Computed values

Calculations on Sn$_{23}$Co$_6$Ho$_7$ (space group #164) with r2SCAN yield a formation energy from the elements of -0.35 eV/atom. Calculations on IrLi$_6$O$_6$ (space group #148) with r2SCAN yield a formation energy from the elements of -1.77 eV/atom. Calculations on Al$_4$ZnPd (space group #141) with r2SCAN yield a formation energy from the elements of -0.35 eV/atom. Calculations on AlNi$_3$Ca$_2$Ge$_4$ (space group #115) with r2SCAN yield a formation energy from the elements of -0.53 eV/atom. With r2SCAN, we obtain for Li4Lu2O5 (space group Cmmm) a formation energy from the elements of -2.80 eV/atom. Calculations on Ga$_4$IrRu$_3$ (space group #47) with r2SCAN yield a formation energy from the elements of -0.38 eV/atom. With r2SCAN, we obtain for Ag$_5$La$_4$Sr (space group #123) a formation energy from the elements of -0.26 eV/atom. Calculations on Ir$_3$Mg$_5$ (space group #65) with r2SCAN yield a formation energy from the elements of -0.30 eV/atom. Calculations on In$_8$PtLa$_2$ (space group #123) with r2SCAN yield a formation energy from the elements of -0.61 eV/atom. With r2SCAN, we obtain for MnAg$_2$SrS$_4$ (space group #121) a formation energy from the elements of -0.88 eV/atom. With r2SCAN+U, we obtain for MoLuRa$_2$O$_6$ (space group #71) a formation energy from the elements of -3.02 eV/atom. Calculations on FeSc$_4$Sb (space group #15) with r2SCAN yield a formation energy from the elements of -0.41 eV/atom. Calculations on Cu$_2$CaSr$_2$ (space group #127) with r2SCAN yield a formation energy from the elements of 0.00 eV/atom. With r2SCAN, we obtain for Y2Pt4SnGe3 (space group P-4m2) a formation energy from the elements of -0.90 eV/atom. With r2SCAN, we obtain for In12Ga7Sn (space group R-3) a formation energy from the elements of 0.09 eV/atom. With r2SCAN, we obtain for Ga$_4$Pt$_2$YGd (space group #38) a formation energy from the elements of -0.99 eV/atom. Calculations on NiMn$_{22}$C$_6$ (space group #225) with r2SCAN yield a formation energy from the elements of -0.01 eV/atom. Calculations on Pt$_2$NiMo (space group #139) with r2SCAN yield a formation energy from the elements of -0.26 eV/atom. Calculations on TiZr$_2$MgN (space group #123) with r2SCAN yield a formation energy from the elements of -0.81 eV/atom. Calculations on Ba3ScBi3 (space group P21/c) with r2SCAN+rVV10 yield a formation energy from the elements of -1.11 eV/atom. With r2SCAN, we obtain for LaCu2Zn (space group Pnma) a formation energy from the elements of -0.23 eV/atom. With r2SCAN, we obtain for Au$_3$Sc$_7$N$_2$ (space group #65) a formation energy from the elements of -1.21 eV/atom. Calculations on NbTa$_2$Te$_4$Se$_2$ (space group #156) with r2SCAN+rVV10 yield a formation energy from the elements of -0.58 eV/atom. With r2SCAN, we obtain for In$_2$PtPd$_5$ (space group #55) a formation energy from the elements of -0.47 eV/atom.